HSEsol run on Mg7RuBe8Si16P32 in P1 finished: E_f = -0.39 eV/atom
r2SCAN run on VOs in Pm-3m finished: magnetic moment per atom = 0.37 Bohr magnetons per atom